First-principles data

1. gas-phase reaction Y(OEt)3 → Y(OH)(OEt)2 + C2H4: transition-state theory on ωB97M-V//PBE0-D3(BJ) (remark: not checked against measurements) lg(k∞/s⁻¹) at T = 200 °C -17.5, lg(k∞/s⁻¹) at T = 300 °C -12.1, lg(k∞/s⁻¹) at T = 400 °C -8.2
2. amorphous HfO2 with 6.7 OH per nm², reaction O-[C4H12NSi]* + Hf(NEtMe)4 → O-Hf(NEtMe)3* + [C4H12NSi]NEtMe (Hf(NEtMe)4 = tetrakis(ethylmethylamido)hafnium) at a full inhibitor layer of bis(dimethylamino)dimethylsilane (bound by SiMe2(NMe2)2 + H* → SiC4H12N* + C2H7N; 1.7 per nm²), 1.19 nm² cell: r2SCAN+rVV10 (remark: not checked against measurements; one patch of a glass that a learned potential made; other bonds change too) energy of the adsorbed products relative to the separated reactants 0.13 eV, reaction energy including product desorption, relative to the separated reactants -0.50 eV
3. wurtzite GaN with In on 4.17% of the cation sites, stress-free, one quasi-random Ga46In2N48 cell, single domain: r2SCAN+rVV10 (remark: not checked against measurements) elastic constant C<sub>11</sub> 356 GPa, elastic constant C<sub>12</sub> 135 GPa, elastic constant C<sub>13</sub> 99 GPa, elastic constant C<sub>33</sub> 393 GPa, elastic constant C<sub>44</sub> 94 GPa
4. InGaZnO<sub>4</sub> (amorphous, low density, 4.75 g/cm³), O atom (bonded to 3 In; 3.35 Å from the defect) at an O vacancy (charge +2; the missing O was bonded to 3 In; nearest metals In at 2.2 Å, In at 2.3 Å, In at 2.6 Å, Ga at 3.3 Å and Zn at 3.7 Å): HSE06 on r2SCAN geometries (remark: such values missed their lab check; a learned potential made the glass; includes a lasting rearrangement of the glass) ¹⁷O quadrupolar coupling constant C_Q 6.20 MHz
5. otherwise bare Si(001)-2×1 with one C atom in the nearest like top site that isn't bonded to the site, reaction SiH3* → SiH2* + H* (decomposition of an adsorbed fragment; the group's H moves to a surface Si atom that is three or more bonds from its site, and its Si atom bonds to a surface Si atom that is bonded to its site) at the two atoms of one dimer (Si-SiH3 and Si-H), 2.36 nm² simulation cell: HSE06-D3(BJ)//r2SCAN+rVV10 (remark: not checked against measurements; a bare dimer is flat rather than buckled in some state; its electronic state is in doubt; other bonds change too; the product isn't quite the equation's) energy of the products relative to the reactants 0.92 eV
6. amorphous SiO<sub>2</sub> surface with an OH density of 4.1 nm⁻², reaction [C2H3O2]* + Mo(cht)(CO)3 → [C2H3O2]Mo(cht)(CO)2* + CO (Mo(cht)(CO)3 = tricarbonyl(cycloheptatriene)molybdenum) at a full inhibitor layer of acetic acid (bound by AcOH + OH* → C2H3O2* + H2O; 3.4 per nm²), cell footprint 1.45 nm², gas pressure set to 10 Pa: transition-state theory on ωB97M-V//r2SCAN+rVV10 (remark: not checked against measurements; an unconfirmed saddle; one patch of a glass that a learned potential made; the slab has a lower form; with estimated vibrations) Arrhenius activation energy of the surface reaction starting from the adsorbed state at 250 °C 1.52 eV, lg(k/s⁻¹) for the reaction starting from the adsorbed state, 250 °C -1.5, log10 of the reverse rate constant in s⁻¹ at 250 °C 6.2, log10 of the reaction probability at 250 °C -12.7
7. interstitial H at the coincidence interface of tetragonal MoSi2(110) with two sheets of graphene, one solute per 0.71 nm² of interface, 4:13 surface-cell match, rotation angle 13.9°, graphene under 2.1% and 1.8% in-plane strain: r2SCAN+rVV10 (remark: not checked against measurements; an idealized interface, with no sites tried inside the graphene) segregation energy of the most favorable segregation site, with respect to an interstitial site in bulk MoSi<sub>2</sub> (negative for binding) -1.28 eV
8. the aqueous cleavage of the Si-H bond of Si(OSiH3)3-H (a cluster model of silicon's native oxide) by H2F3⁻, 3 further explicit waters, etchant at 1 mol/L, associative path: PBE0-D3(BJ)/SMD//B3LYP-D4 (remark: this method missed its lab check) G<sub>rel</sub> of the product complex (25 °C, reference: infinitely separated reactants) -58.6 kJ/mol
9. SiH<sub>3</sub>(NiPr<sub>2</sub>)/anatase TiO<sub>2</sub>(101) adsorption system with a bare substrate, 0.86 intact molecules per nm²: ωB97M-V//r2SCAN+rVV10 (remark: not checked against measurements) E<sub>ad</sub> (negative values indicate attraction to the surface) -0.91 eV
10. otherwise H-terminated Ge(001)-2×1, gain peak (mostly the Ge-H stretch of GeH bonded to two Ge) in the infrared difference spectrum (after less before, reacting groups only, field normal to the surface, 20 cm-1 line width) of the step GeH3* → GeH* + H2(g) (at the two atoms of one dimer (Ge-GeH3 and Ge-H)), slab model with a cell area of 2.6 nm²: r2SCAN+rVV10 (remark: not checked against measurements; this method's intensities are noisy on Si and Ge, and weak ones by twofold or more; the product may have lower forms) IR intensity gained per cell (single-line equivalent at equal height) 13 km/mol
11. Cl-terminated Si(100)-(2×1), one Cl per dimer atom, etch step (*Si)GeCl3 + Cl(g) → *Si• + GeCl4(g) (Cl• breaking the last Ge-Si back bond, from the Ge side; once the site has reacted with 2 Cl2; Ge in place of the reacting Si atom), in-plane supercell area: 1.18 nm2: r2SCAN+rVV10 (remark: not checked against measurements; includes the strain of a crowded layer; without the halogen atom's spin-orbit coupling) adsorption energy E<sub>ads</sub> prior to reaction, with negative values for exothermic adsorption -0.38 eV, reaction energy at infinite separation of both reactants and products -3.72 eV
12. solid Ta(NtBu)(NMe2)3, molecular crystal, R-3, Z = 2 per primitive cell, hypothetical packing taken from the Nb analogue, ordered model of a disordered structure: r2SCAN+rVV10//rev-vdW-DF2 (remark: the same calculation in rev-vdW-DF2 missed its lab check on differences between like compounds; melting and decomposition are ignored) log₁₀(P<sub>sat</sub>/Pa) at 25 °C -1.3, log₁₀(P<sub>sat</sub>/Pa) at 75 °C 1.2, log₁₀(P<sub>sat</sub>/Pa) at 125 °C 3.1, solid–vapour equilibrium temperature at 1 Torr 370 K
13. Cu(acac)2 adsorbed on Al-terminated θ-CuAl2(001) precovered with 1.1 acac per nm², 1.83 nm² cell, acac: acetylacetonate: rev-vdW-DF2 (remark: it may split as it lands) Bader charge on the adsorbate (net) -3.67 e, work-function difference between the surface with and without the adsorbate -0.37 eV, harmonic ν<sub>max</sub> of the adsorbate 3091 cm^-1
14. tetragonal (P42/nmc) Hf<sub>0.5</sub>Zr<sub>0.5</sub>O<sub>2</sub> co-doped with 3.12 at.% Sc and 3.12 at.% Ta (cation basis), relaxed lattice parameters and positions (zero stress), one Hf<sub>15</sub>Zr<sub>15</sub>ScTaO<sub>64</sub> SQS, no configurational averaging: hybrid DFT (HSE06) (remark: not checked against measurements) mean optical dielectric constant 4.61
15. amorphous In-Zn-O with In:Zn = 5:1, In atom (bonded to 6 O at 2.07 to 2.31 Å), quenched, defect-free, sample ID 1: LAK on r2SCAN geometries (remark: such values missed their lab check, which had only other elements; a learned potential made the glass) ¹¹⁵In NMR quadrupolar coupling parameter C_Q 96 MHz
16. bare CsCl-type IrAl(110) with an atomically flat surface, minimal surface repeat unit: LAK + Boltzmann transport (remark: the same calculation in r2SCAN missed its lab check on pure metals) diffuse scattering fraction 1 - p (0 for specular scattering) 0.286, one surface's contribution to (ρ − ρ<sub>0</sub>)d in a thick film, averaged over all current directions 13.95 μΩ cm nm, (ρ<sub>film</sub> − ρ<sub>0</sub>)·t/2 for a thick film with two identical surfaces, j ∥ [001] 1.50 μΩ cm nm, (ρ<sub>film</sub> − ρ<sub>0</sub>)·t/2 for a thick film with two identical surfaces, j ∥ [1-10] 26.27 μΩ cm nm, non-specularity 1 − p of electron scattering, unrelaxed geometry (0 if specular) 0.298, resistivity increase due to surface scattering times film thickness, per surface, for thick films with specularity set to zero 48.82 μΩ cm nm